DFT results

We ran r2SCAN+rVV10 on amorphous Se81Sb12Ge7 (remark: a learned potential made the glass; this method failed its lab check; its conductivities tend to be low) and found that its κ_AF(600 K) is 0.134 W/m-K.
When amorphous Ga2O3-ZnO-SnO2-In2O3 (31.2 mol% SnO2, 20.1 mol% Ga2O3 and 9.7 mol% In2O3, balance ZnO) is calculated with r2SCAN with HSE06's shift (remark: a learned potential made the glass), the index of refraction at 633 nm is 2.003.
We ran r2SCAN+rVV10 on amorphous ZrO2-HfO2-Y2O3-TiO2 (32 mol% HfO2, 10.5 mol% Y2O3 and 5.5 mol% TiO2, balance ZrO2) (remark: a learned potential made the glass; this method failed its lab check; its conductivities tend to be low) and found that its κ_AF(100 K) is 0.454 W/m-K, its κ_AF(150 K) is 0.643 W/m-K, its κ_AF(200 K) is 0.782 W/m-K, its κ_AF(250 K) is 0.879 W/m-K, its κ_AF(400 K) is 1.03 W/m-K and its κ_AF(500 K) is 1.08 W/m-K.
When amorphous Te64Ge22Si9Sb5 is calculated with r2SCAN with HSE06's shift (remark: a learned potential made the glass; this method failed a lab check: Tauc gap, between like materials), the calculated E_g (Tauc) is 0.621 eV.